KBr (space group P63/mmc) by r2SCAN+U ΔSCF => Stokes shift ΔS of Eu²⁺ 0.16 eV, Eu(II) 5d level depth ΔE below the host CB edge 0.76 eV
NaLiIBr (space group P3m1) by r2SCAN+U ΔSCF => Stokes shift ΔS of Eu²⁺ 0.17 eV, Eu(II) 5d level depth ΔE below the host CB edge 1.05 eV
SrHBr (space group P4/nmm) by r2SCAN+U ΔSCF => Stokes shift ΔS of Eu²⁺ 0.61 eV
strontium thioaluminate (space group Cccm) by r2SCAN+U ΔSCF => Stokes shift ΔS of Eu²⁺ 0.14 eV
NaLiMgS2 (space group P3m1) by r2SCAN+U ΔSCF => Stokes shift ΔS of Eu²⁺ 0.20 eV, Eu(II) 5d level depth ΔE below the host CB edge 0.52 eV